Computed values

Calculations on a surface Rh atom (bonded to 9 Rh, and to O of the adsorbate; 0.1 Å above the adsorbate-free surface's top heavy atom; one of 2 alike) beside reacted Cr(CO)6 (split into C4CrO4 (on Rh) and 2 × CO (on Rh)) on bare Rh(111) (coverage 1.01 per nm²) with PBEsol ΔSCF on r2SCAN+rVV10 geometries (remark: its lab check passed, but had no case like this; other products may be lower) yield a Rh 3d5/2 binding energy (referenced to the Fermi level, calibrated to one measured line) of 306.92 eV and a XPS chemical shift of Rh 3d5/2 from the substrate component of -0.30 eV.